ZrV2 in P63/mmc, (10-10) surface, 4.5 Å film
functional: DFT-r2SCAN
work function Φ: 3.48 eV

tetragonal AlMg4Pd(100) surface in I422, no. 97, slab thickness = 6.7 Å
functional: DFT-r2SCAN
work function Φ: 3.30 eV

monoclinic C3Hf2Mo2(001) surface in C2/m, no. 12, slab thickness = 10.4 Å
functional: DFT-PBEsol
work function Φ: 4.03 eV

Ta8Pd in I4/mmm, (100) surface, 19.3 Å film
functional: DFT-PBEsol
work function Φ: 4.07 eV

cubic HfInNiPt(110) surface in F-43m, no. 216, slab thickness = 11.3 Å
functional: HISS+SOC
work function Φ: 4.33 eV

hexagonal BaGa3(10-11) surface in P6_3/mmc, no. 194, slab thickness = 10.9 Å
functional: DFT-r2SCAN
work function Φ: 3.52 eV

monoclinic Mo6Nb2W(100) surface in C2/m, no. 12, slab thickness = 12.1 Å
functional: DFT-PBEsol
work function Φ: 4.03 eV

triclinic Cu2LaNi(001) surface in P-1, no. 2, slab thickness = 6.0 Å
functional: r2SCAN+rVV10
work function Φ: 4.24 eV

tetragonal Cr3Rh4(100) surface in I4/mmm, no. 139, slab thickness = 3.9 Å
functional: DFT-r2SCAN
work function Φ: 4.35 eV

tetragonal NiPt8(100) surface in I4/mmm, no. 139, slab thickness = 16.5 Å
functional: DFT-r2SCAN
remark: doubtful
work function Φ: 5.22 eV

hexagonal Ta2Zr(10-10) surface in P6_3/mmc, no. 194, slab thickness = 4.8 Å
functional: HISS
work function Φ: 3.95 eV

Sc2HfIr2 in P-3m1, (11-20) surface, 4.5 Å film
functional: DFT-r2SCAN
work function Φ: 3.54 eV